Calculated properties

## Y4N2S2Se (space group #12), neutral Se_S, relative to the pure elements, supercell of 27 atoms
PBEsol results
E_f: 0.43 eV